Calculated properties

- NbRhGe [F-43m]: DFT-PBEsol K0 193 GPa
- Li2CdCl2Br2 [Cmmm]: DFT-HSE06 cell volume per atom 23.0 Å3/atom
- ordered In0.75Al0.25Sb [R3m]: DFT (LDA) (remark: doubtful: the gap is so narrow that the bands may be crossed or inverted) calculated direct band gap 0.072 eV
- ZrSn [P4/mmm]: DFT-PBEsol cell volume per atom 21.6 Å3/atom